Computed values

HSE06 gives Rb2Au2SeS5 in C2 a mean radius of the first coordination shell around the rubidium site of 3.578 Å.